Simulation summary

| Crystal | Symmetry | System | Functional | Remark | Defect formation energy [eV] |
|---|---|---|---|---|---|
| AsB5Ga2N6 | Cm | neutral V(N) (site 4 of 6), 42-atom cell, from the pure elements | DFT-PBEsol | - | 2.48 |
| Pb4SeTe3 | Pmmm | neutral O(i), 32-atom cell, from the pure elements | vdW-DF2 | doubtful: it includes the strain energy of another functional's geometry | -0.58 |
| Pt6PdNi8 | C2/m | neutral Ni-on-Pt antisite (site 1 of 2), 30-atom cell, from the pure elements | DFT-HSE06 | doubtful: it includes the strain energy of another functional's geometry | -0.27 |
| Hf4SSe9Zr | P3m1 | neutral Zr(Hf) (site 2 of 4), 45-atom cell, from the pure elements | HSE06+D3(BJ) | doubtful: it includes the strain energy of another functional's geometry | -0.04 |
| Mo3S3Se5W | P1 | neutral V(Se) (site 1 of 5), 24-atom cell, from the pure elements | rVV10 | - | 2.75 |
| Mg2Pb5S5Se2 | Cm | neutral V(S) (site 3 of 5), 42-atom cell, from the pure elements | MS-B86bl | doubtful: it includes the strain energy of another functional's geometry | 1.70 |
| Al2Co9V | P4/mmm | neutral Al(V), 48-atom cell, from the pure elements | optPBE-vdW | doubtful: it includes the strain energy of another functional's geometry | 0.08 |
| Mg2ScZn | P4mm | neutral Mg-on-Zn antisite, 32-atom cell, from the pure elements | MS-PBEl | doubtful: it includes the strain energy of another functional's geometry | 0.77 |